First-principles data

compound, symmetry, functional, result
CaCu3Ni2W2O12, Pn-3, r2SCAN+U, volume 10.4 Å³/atom
Fe3AsO6, R3, r2SCAN+U, computed least direct gap 2.10 eV
GeSi2Se6, P-31m, r2SCAN+rVV10, magnetic moment 0.00 μB/atom
K3MoO5, I4/m, derived from DFT (r2SCAN), band gap of the r2SCAN run from which G0W0 starts 2.18 eV
LaSi3As5, R3m, r2SCAN+rVV10, formation energy -0.24 eV/atom
YIr2O6, P-31m, r²SCAN, shear modulus 56 GPa; Young's modulus 152 GPa
NbCo2, I4/mmm, r2SCAN+rVV10, largest atomic moment 1.65 μB; magnetisation 0.88 T; size of the spin polarisation at Fermi level 22 %
Ti3Fe3N, Fd-3m, r²SCAN, shear modulus 119 GPa; Young's modulus 291 GPa
Nb2SiO, P4/mmm, r²SCAN, magnetic moment 0.00 μB/atom
MnTa9Nb2S6, Pma2, r2SCAN+rVV10, shear modulus 72 GPa; Young's modulus 186 GPa
LaCoN, P4_2/mmc, r²SCAN, magnetic moment 0.00 μB/atom
NiGa2Sb3, P3m1, r2SCAN+rVV10, formation energy -0.02 eV/atom